Simulation summary

According to rev-vdW-DF2//r2SCAN+rVV10, the etch step *Zr + *OH + HF(g) + NH3(g) → *Zr-F + H2O(g) + NH3(g) (HF turning OH into H2O, with NH3 as the proton's relay) on hydroxylated m-ZrO₂(1̄11) (2.3 terminal OH, 2.3 bridging OH, 2.3 H₂O per nm²) (1.33 nm² surface cell) (remark: not checked against measurements; a higher saddle may lie on the way; the product is barely a minimum; the saddle covers only a later part of the step; the saddle covers only part of the step) has a reverse activation energy relative to the adsorbed products of 0.00 eV.

According to harmonic transition-state theory on r2SCAN+rVV10//rev-vdW-DF2, the elementary step CO* -> C* + O* on the Ir(100) surface (remark: the same calculation in rev-vdW-DF2 missed its lab check on barriers) has a log10 of the forward rate constant in s⁻¹ at 200 °C of -11.0, a log10 of the forward rate constant in s⁻¹ at 300 °C of -7.1, a log10 of the forward rate constant in s⁻¹ at 400 °C of -4.3, a log10(k_rev/s⁻¹) at 300 °C, per site at unit coverages of -0.8 and a reactive sticking coefficient at 300 °C (log10) of -1.5.

According to GGA-PBEsol, AlAs (space group F-43m) (under a constant hydrostatic tension of 2 GPa, in tension along [100], other stresses relaxed, stress and strain counted from the hydrostatic state) has a true stress in tension at 30% strain of 20.6 GPa, a true stress in tension at 32.5% strain of 20.8 GPa, a true stress in tension at 35% strain of 20.4 GPa and a true stress in tension at 37.5% strain of 18.9 GPa.

According to RPBE on rescaled rev-vdW-DF2 geometries, In substituting for one Si atom in the top layer of the Co/Si-terminated CoSi₂(110) surface (remark: the same calculation in rev-vdW-DF2 missed its lab check on pure metals) has a ΔE_sub (In from InH₃(g) − 3/2 H₂(g), Si to Si(s)) of -1.42 eV and an E_segr from a like site at 3.8 Å depth to this site (negative if exothermic) of -1.67 eV.

At the r²SCAN level, a Ga atom (with a share of the trapped electrons; neighbours O at 1.90, 1.91, 1.97 and 2.34 Å; nearest metal Ga at 2.65 Å; 1.53 Å from the defect) at an O vacancy (charge 0; the missing O was bonded to 3 Ga; nearest metals Ga at 1.5 Å, Ga at 1.6 Å, Ga at 2.2 Å, Ga at 3.1 Å and Zn at 3.5 Å) in a-GaZnO (Ga:Zn = 5:1) (remark: such values missed their lab check; a learned potential made the glass) shows a ⁷¹Ga NMR quadrupolar coupling parameter C_Q of 19.9 MHz and a quadrupole asymmetry parameter η of 0.60.

At the PBEsol ΔSCF on r2SCAN+rVV10 geometries level, a C atom (in C3H7O; bonded to 3 H and C; C-C 1.54 Å) of reacted iPrOH (split into C3H7O (on Al) and H (on N)) on clean AlN(101̄0) surface (adsorbate coverage of 1.08 per nm²) (remark: not checked against measurements; other products may be lower) shows a C 1s core-level shift (CLS) relative to C bonded to 3 H and C in gas-phase iPrOH, averaged over 2 such atoms of -1.06 eV.

At the GGA-PBEsol level, Hf₀.₂₅Zr₀.₇₅O₂ (Pca2₁) doped with Si at 6.25% of the cation sublattice (mechanically free, single Zr₂₃Hf₇Si₂O₆₄ SQS, monodomain, long axis as 1, polarization as 3, sign of P taken from the fluorite reference) (remark: not checked against measurements; a more distorted form of the stress-free polar phase is lower) shows an elastic stiffness constant C44 of 74 GPa, an elastic stiffness constant C55 of 44 GPa and an elastic stiffness constant C66 of 91 GPa.

According to r²SCAN, an O atom (bonded to 3 Ga at 1.88 to 1.92 Å) in amorphous Ga-Zn oxide (Ga:Zn = 2:1) (defect-free, quenched sample 6) (remark: such values missed their lab check; a learned potential made the glass) has a C_Q(¹⁷O) of 6.08 MHz and a quadrupole asymmetry parameter η of 0.19.

According to r²SCAN, Bi on La's site in hexagonal La2O3 (space group P-3m1) (charge -2, atom: O with 1 Bi at 2.48 Å and 5 La at 2.54 to 2.77 Å, 2.5 Å from the defect) (remark: metastable, as the same atoms form a lower defect) has a ground-state partial charge on oxygen from Bader analysis of -1.39 e and a Bader charge difference Δq of O (defective minus pristine crystal) of 0.05 e.

According to PW6B95-D3(BJ)//ωB97X-D3(BJ), the protonolysis reaction BBr₂OH(g) + H₂O(g) → BBr(OH)₂(g) + HBr(g) has a ΔH_rxn at 298 K of -64.1 kJ/mol.

At the PBE0-D3(BJ)//ωB97X-D3(BJ) (ωB97X-V for some structures) level, the protonolysis reaction RuO(NH₂)₂F₂(g) + NH₃(g) → RuO(NH₂)₃F(g) + HF(g) (remark: the same calculation in ωB97M-V missed its lab check on activation energies) shows a 298 K activation enthalpy for the singlet channel measured from the separated-reactant asymptote of 20.5 kJ/mol.

At the RPBE level, P diffusion along the Σ11 (113)[11̄0] symmetric tilt grain boundary in fcc Cu (remark: the same calculation in r2SCAN missed its lab check) shows a ΔE_seg (reference: most stable solute site in bulk Cu, negative = segregation favored) of -0.20 eV.

According to RPBE, a single Rh adatom on Rh(111) with a quarter monolayer of S (remark: the same calculation in r2SCAN+rVV10 missed its lab check on metal adatoms; the added element's arrangement is assumed) has an E_ads (vs. isolated atom, negative = bound) of -4.161 eV.

According to RPBE on r2SCAN geometries, an excess B atom in non-crystalline Ru₇₂B₂₈ (relaxation started from the biggest holes in the network, averaged over sites) (remark: not checked against measurements; a learned potential made the glass) has a solution energy relative to bulk B of -0.67 eV and a transition-state solution energy for the easiest hop, relative to bulk boron of 0.31 eV.

At the B2GP-PLYP-D3(BJ)//ωB97X-D3(BJ) level, the gas-phase dissociative electron attachment e⁻ + Cu(nacnac)(SMe2) → Cu(SMe2) + nacnac⁻ (nacnac: N,N'-dimethyl-2,4-pentanediiminato) (remark: not checked against measurements) shows a thermodynamic threshold energy at 0 K of 2.49 eV.

According to transition-state theory with Eckart tunneling on PBE0-D3(BJ)//ωB97X-D3(BJ), the gas-phase ligand exchange Cu(acac)2 + SiH(CH3)3 → CuH(acac) + Si(CH3)3(OC(CH3)(CHC(CH3)(O))) (acac: acetylacetonate) (remark: not checked against measurements) has a decadic logarithm of the reaction rate constant in cm³ per molecule per second at 100 °C in the high-pressure limit of -28.4, a decadic logarithm of the reaction rate constant in cm³ per molecule per second at 200 °C in the high-pressure limit of -25.7, a decadic logarithm of the reaction rate constant in cm³ per molecule per second at 300 °C in the high-pressure limit of -23.8 and a decadic logarithm of the reaction rate constant in cm³ per molecule per second at 400 °C in the high-pressure limit of -22.5.

At the PBE0-D3(BJ)//ωB97X-D3(BJ) level, the gas-phase dissociative ionization e⁻ + Si(OMe)3(dmp) → Si(OMe)3⁺ + dmp + 2 e⁻ (dmp: 3-dimethylaminopropyl) (remark: not checked against measurements) shows a thermodynamic threshold energy at 0 K of 10.01 eV.

At the TASK level, V_Si near the interface of Hf₀.₅Zr₀.₅O₂-capped SiO₂ on Si(001) (SiO₂/Si(001) interface 1 at the upper face of the Si, 1.7 Å deep in Si, site with Si coordination number 4) (remark: one site in one model; one charge is only metastable; the defect moves or rebonds away from this site; includes a wider rearrangement of the stack; the same calculation in HSE06 missed its lab check) shows a thermodynamic transition level ε(+2/0) relative to the Si valence band maximum of -0.43 eV.

According to ωB97X-D3(BJ), the gas-phase TS for protolytic formation of Rh(CH₂CHCH₂)₂(CH₃S) from Rh(CH₂CHCH₂)₃ and CH₃SH with release of CH₃CHCH₂ (singlet pathway) has a d(H–C) of the forming bond of 1.43 Å and a Mayer bond index for the forming H-C bond of 0.44.

At the r²SCAN level, a Zn atom (bonded to 4 O; 2.56 Å from the defect) at an O vacancy holding one H (charge -1; as H on metal; the missing O was bonded to 2 In and 2 Zn; nearest metals In at 1.9 Å, Zn at 2.1 Å, Zn at 2.1 Å, In at 2.2 Å and Zn at 3.5 Å) in amorphous In-Zn oxide (In:Zn = 1:2) (remark: not checked against measurements; a learned potential made the glass; it may ionize in a larger cell; metals trap two of the electrons, and in HSE06 such forms are almost never as stable as charge +1; without the cell's charged background, about 0.2 eV higher per unit of positive charge; with the core hole its sign may differ) shows an initial-state zinc 1s core-electron binding energy minus its mean value in the film without defects of -0.15 eV and an initial-state Zn 1s core-level binding energy shift relative to the same atom in the defect-free structure of -0.01 eV.

According to r2SCAN on HSE06 geometries, the Lu_{Hf}-W_{Hf} complex in baddeleyite-type HfO₂ (charge -1, spin 1, about C1 symmetry, nucleus: Hf with 7 O at 2.00 to 2.28 Å, 3.39 Å from the atom with the most spin) (remark: hardly checked against measurements for such a metal; the isotropic part lacks core polarization) has a Hf-177 isotropic HFCC of 3.40 MHz and a ¹⁷⁷Hf anisotropic hyperfine parameter b (A∥ = a + 2b) of 0.38 MHz.

At the r²SCAN level, diffusion of interstitial Mo in As1 Ga1 (path: the lowest for long-range travel, charge +2) (remark: a change of spin could lower the barrier; this method missed its lab check) shows a migration volume ΔVm = ∂Em/∂P of 15.2 Å3, a minimum ∂Em/∂ε_biax over orientations, (001) plane, tensile strain positive of -89 meV/%, a strain derivative of the migration barrier for biaxial strain in the (001) plane (tensile positive), maximum over orientations of -58 meV/%, a lowest (signed) strain coefficient of the migration energy among orientations, under uniaxial tension along [110] of -51 meV/% and a highest change in migration barrier per unit tensile strain over all orientations, uniaxial stress along [110] of -13 meV/%.

According to r2SCAN+rVV10//rev-vdW-DF2, HCHO* dissociation to CH₂* and O* on the Mo(110) surface at a Cp precoverage of 2.3 nm⁻² (surface cell area 1.75 nm²) (remark: not checked against measurements) has a ΔE_rxn (species adsorbed separately) of -1.74 eV.

According to ωB97X-D3(BJ), the gas-phase insertion MoH2(EtCp)2 + SiF2 → MoH(SiHF2)(EtCp)2 has a S(TS) − S(reactants) at 298 K and 1 bar, singlet path, reactants at infinite separation of -172.4 J/(mol K) and a change in zero-point energy from the separated reactants to the singlet-path transition state of 0.8 kJ/mol.

At the r²SCAN level, an excess Sn atom in non-crystalline W₆₄B₂₀N₁₆ (relaxation started from the biggest holes in the network, averaged over sites) (remark: a learned potential made the glass) shows a Bader charge of Sn at the saddle point of the lowest-barrier hop of -0.04 e, a V_Bader(Sn) at the lowest-barrier saddle point of 19.3 Å3, a magnetic moment of Sn at the easiest hop's saddle of 0 Bohr magnetons and a Sn nearest-neighbor distance in the transition state of the easiest hop of 2.53 Å.

At the LDA level, m-phase Hf₀.₅Zr₀.₅O₂ (P21/c) containing magnesium at 3.12% and tantalum at 6.25% of all cations (fully relaxed, single Zr₁₅Hf₁₄Ta₂MgO₆₄ SQS) shows a mean static k value at fixed strain of 18.9, a lowest principal low-frequency permittivity at constant strain, electronic plus ionic of 15.4, an ε2^S (static, ε1^S ≤ ε2^S ≤ ε3^S, principal values) of 19.6 and a maximum principal value of the clamped static dielectric tensor (constant strain) of 21.6.

According to PBE0-D3(BJ)/SMD//B3LYP-D4 with 12 explicit outer waters, the aqueous equilibrium [Hg(C3H3O4)(OH)(H2O)2] + C3H2O4²⁻ ⇌ [Hg(C3H2O4)2(H2O)2]²⁻ + H2O (ligand, in any protonation state: malonate) (remark: the same calculation in ωB97M-V/SMD missed its lab check; the method's mean absolute error on like measurements is 3.3 log units) has a log10 of the stability constant at 25 °C of 0.8.

At the r²SCAN level, 3C-SiC (F-43m) with Be on 6.25% of the Si sites (3.0×10²¹ cm⁻³) (periodic array of neutral dopants, at the undoped r2SCAN lattice, site symmetry -43m, no spin-orbit coupling) (remark: not checked against measurements; another form is close in energy, and other methods may prefer it) shows a projection of the CBM state onto Be of 1.1 % and an energy of the minority-spin conduction band edge relative to the majority-spin edge of 0.004 eV.

According to GGA-PBEsol, Zn_5 cluster on the clean distorted cubic TaN(100) surface (unreacted with the surface) (remark: the same calculation in r2SCAN+rVV10 missed its lab check; a larger cell may hold a lower, longer shape; a soft, vacancy-free slab, unlike the real crystal) has an energy change on going from the flat-lying to the heaped or upright form of 0.48 eV.

According to HSE06 on r2SCAN+rVV10 geometries, 12.5 cat.% Al-doped monoclinic (P21/c) ZrO₂ with charge-compensating vacancies on 3.12% of the oxygen sites and the dopants filling consecutive cation planes perpendicular to the c axis of the polar phase (Zr₂₈Al₄O₆₂ periodic cell, no epitaxial constraint, relaxed lattice) (remark: not checked against measurements; the polar phase is strongly distorted; the monoclinic phase is strongly distorted) has a ΔE_HOMO relative to the polar Pca2_1 phase, aligned at the anions of -0.12 eV and a conduction band minimum relative to that of the polar Pca21 phase (aligned at the anions) of 0.03 eV.

At the RPBE//r2SCAN+rVV10 level, the removal of one surface atom as Ge(g) on Ge(111), with one H on each top Ge atom, after adsorbing 2.4 O per nm² (1.25 nm² cell) (remark: not checked against measurements; an upper bound) shows a removal energy of the most easily removed site found, with surface species providing any ligands of 4.70 eV.

According to B2GP-PLYP-D3(BJ)//ωB97X-D3(BJ), gaseous BPhCl2 (name: dichloro(phenyl)borane) (remark: not checked against measurements) has an IP_vert of 9.57 eV, an adiabatic ionization potential of 9.31 eV, a vertical electron affinity EA_v of 0.38 eV, an adiabatic electron affinity (AEA) of 0.60 eV and a vertical detachment energy of the anion of 0.72 eV.